tetragonal RbAuC$_{2}$ [No. 123] by r2SCAN meta-GGA => avg. Bader vol. (Rb) 29.7 Å3, avg. Bader vol. (Au) 40.1 Å3, avg. Bader vol. (C) 16.4 Å3